DFT results

* KLiBeF4 [P6_3, hexagonal]: DD-r2SCANH excess of the least direct gap over the band gap by DD-r2SCANH 0.08 eV
* La2MgBe2Si2O10 [P2_1/c, monoclinic]: DD-r2SCANH with spin-orbit coupling excess of the least direct gap over the band gap by DD-r2SCANH 0.12 eV
* K2Zn6O7 [P42/mnm]: DD-r2SCANH with spin-orbit coupling excess of the least direct gap over the band gap by DD-r2SCANH 0.00 eV
* K4MgTe3O12 [R-3m]: DD-r2SCANH with spin-orbit coupling excess of the least direct gap over the band gap by DD-r2SCANH 0.34 eV
* Li3BaCuSe3 [Pmm2, orthorhombic]: DD-r2SCANH with spin-orbit coupling excess of the least direct gap over the band gap by DD-r2SCANH 0.00 eV
* KLi2AuO2 [Pnnm, orthorhombic]: DD-r2SCANH with spin-orbit coupling excess of the least direct gap over the band gap by DD-r2SCANH 0.03 eV
* KHF2 (potassium bifluoride) [Cmc2_1, orthorhombic]: DD-r2SCANH excess of the least direct gap over the band gap by DD-r2SCANH 0.00 eV
* RbNaCu6S4 [Cmcm, orthorhombic]: DD-r2SCANH with spin-orbit coupling excess of the least direct gap over the band gap by DD-r2SCANH 0.09 eV